2H-gallium(III) antimonide / PET-MAD-S 1.6 (machine-learned potential) / average volume per atom 28.9 Å³/atom
MgGeN2 (P3m1) / r²SCAN (remark: doubtful) / hole conductivity effective mass (directional harmonic mean) 0.540 m0
ZrVN2 (P4/mmm) / PET-OMat-S (machine-learned potential) / elastic stiffness c44 104.5 GPa / Poisson's ratio ν_H in the Hill approximation 0.263 / speed of sound (longitudinal, polycrystalline) 8.001 km/s / polycrystalline transverse sound velocity 4.535 km/s / θ_D^el 680.3 K
thorium osmium boride (ThOs2B2) (Fddd, No. 70), under biaxial strain of +1.5% in the (010) plane / r²SCAN / average volume per atom 15.4 Å³/atom
ordered Ga0.25In0.75N (P-43m, No. 215) / PET-OMat-S (machine-learned potential) (remark: without LO-TO splitting) / top zone-centre optical mode 569 cm^-1
Cd4Mg3ZnTe8 (I-4m2), at 1.5 GPa / mBJ / calculated E_gap 2.41 eV
ordered LiGa0.5Al0.5O2 (Pc, No. 7), +3% (001) biaxial strain, out-of-plane dimension fixed / GGA-PBE / calculated E_gap 3.92 eV
MgCaZnO3 (P3m1) / MACE-MPA-0 (machine-learned potential) / G_VRH 26.22 GPa / polycrystalline Young's modulus (Hill) 71.60 GPa / elastic stiffness c11 137.2 GPa / elastic stiffness c12 65.72 GPa / elastic stiffness c13 55.95 GPa / elastic stiffness c33 167.5 GPa